DFT results

Compound  System  Method  Remark  Result
amorphous In-Zn oxide (In:Zn = 5:1)  Zn atom (bonded to 4 O at 1.93 to 2.08 Å), defect-free, quenched sample 7  r²SCAN  such values missed their lab check; a learned potential made the glass  electric quadrupole interaction constant C_Q(⁶⁷Zn) -20.0 MHz; quadrupole asymmetry parameter η 0.51
amorphous mixed oxide of indium, gallium and zinc in the atomic proportions 1:1:4  Zn atom (bonded to 4 O; 3.40 Å from the defect) at an O vacancy holding one H (charge +1; as H on metal; the missing O was bonded to 1 Ga and 2 Zn; nearest metals Ga at 1.8 Å, Zn at 2.1 Å, Zn at 2.8 Å, Zn at 3.2 Å and Zn at 3.3 Å)  HSE06 on r2SCAN geometries  such values missed their lab check; a learned potential made the glass; the sign means little, as η is near 1  electric quadrupole interaction constant C_Q(⁶⁷Zn) -17.9 MHz
a-GaZnO (Ga:Zn = 1:2)  Zn atom (bonded to 5 O at 1.96 to 2.19 Å), defect-free, quenched sample 3  r²SCAN  such values missed their lab check; a learned potential made the glass  electric quadrupole interaction constant C_Q(⁶⁷Zn) 12.1 MHz; quadrupole asymmetry parameter η 0.68
amorphous mixed oxide of indium, gallium and zinc in the atomic proportions 5:1:6  Zn atom (bonded to 4 O; 2.79 Å from the defect) at an O vacancy with one H 2.7 Å away (charge -1; as H on metal; the missing O was bonded to 2 In and 2 Zn; the metals nearest to the vacant site are In at 1.7 Å, Zn at 1.9 Å, In at 2.0 Å, Zn at 2.7 Å and Ga at 3.6 Å)  r²SCAN  such values missed their lab check; a learned potential made the glass; it may ionize in a larger cell; metals trap two of the electrons, and in HSE06 such forms are almost never as stable as charge +1  electric quadrupole interaction constant C_Q(⁶⁷Zn) -25.3 MHz; quadrupole asymmetry parameter η 0.56
a-GaZnO (Ga:Zn = 2:1)  Zn atom (bonded to 4 O at 1.98 to 2.23 Å), defect-free, quenched sample 7  HSE06 on r2SCAN geometries  such values missed their lab check; a learned potential made the glass  electric quadrupole interaction constant C_Q(⁶⁷Zn) 22.6 MHz
a-InZnO (In:Zn = 1:1)  Zn atom (neighbours O at 2.08, 2.09, 2.10 and 2.20 Å; H at 1.70 Å; nearest metal Zn at 2.82 Å; 1.7 Å from the defect) at interstitial H (charge -1; as H on metal; nearest metals Zn at 1.7 Å, Zn at 1.8 Å, Zn at 2.8 Å, Zn at 3.1 Å and In at 3.5 Å)  HSE06 on r2SCAN geometries  such values missed their lab check; a learned potential made the glass; usually not the lowest form at this charge  electric quadrupole interaction constant C_Q(⁶⁷Zn) 9.4 MHz; quadrupole asymmetry parameter η 0.47
amorphous mixed oxide of indium, gallium and zinc in the atomic proportions 10:1:1  Zn atom (bonded to 5 O at 2.02 to 2.27 Å), defect-free, quenched sample 6  r²SCAN  such values missed their lab check; a learned potential made the glass  electric quadrupole interaction constant C_Q(⁶⁷Zn) 16.7 MHz; quadrupole asymmetry parameter η 0.52
amorphous mixed oxide of indium, gallium and zinc in the atomic proportions 2:1:3  Zn atom (bonded to 4 O at 1.97 to 2.02 Å), defect-free, quenched sample 5  HSE06 on r2SCAN geometries  such values missed their lab check; a learned potential made the glass; the sign means little, as η is near 1  electric quadrupole interaction constant C_Q(⁶⁷Zn) 12.0 MHz
amorphous Ga-Zn oxide (Ga:Zn = 1:5)  Zn atom (bonded to 4 O; 3.97 Å from the defect) at an O vacancy holding one H (charge -1; as H on metal; the missing O was bonded to 2 Ga and 1 Zn; nearest metals Ga at 1.4 Å, Ga at 1.6 Å, Zn at 1.7 Å, Zn at 3.2 Å and Zn at 3.3 Å)  LAK on r2SCAN geometries  such values missed their lab check; a learned potential made the glass; it may ionize in a larger cell; metals trap two of the electrons, and in HSE06 such forms are almost never as stable as charge +1  electric quadrupole interaction constant C_Q(⁶⁷Zn) 20.4 MHz
amorphous mixed oxide of indium, gallium and zinc in the atomic proportions 4:1:1  Zn atom (bonded to 5 O at 1.94 to 2.20 Å), defect-free, quenched sample 5  HSE06 on r2SCAN geometries  such values missed their lab check; a learned potential made the glass  electric quadrupole interaction constant C_Q(⁶⁷Zn) 18.1 MHz
amorphous mixed oxide of indium, gallium and zinc in the atomic proportions 3:1:1  Zn atom (bonded to 4 O; 3.05 Å from the defect) at an O vacancy (charge +2; the missing O was bonded to 3 In; nearest metals In at 2.4 Å, In at 2.5 Å, In at 3.0 Å, Zn at 3.1 Å and In at 3.2 Å)  r²SCAN  such values missed their lab check; a learned potential made the glass  electric quadrupole interaction constant C_Q(⁶⁷Zn) -27.1 MHz; quadrupole asymmetry parameter η 0.72
amorphous In-Zn oxide (In:Zn = 2:1)  Zn atom (bonded to 4 O at 1.89 to 2.02 Å), defect-free, quenched sample 4  HSE06 on r2SCAN geometries  such values missed their lab check; a learned potential made the glass  electric quadrupole interaction constant C_Q(⁶⁷Zn) 21.8 MHz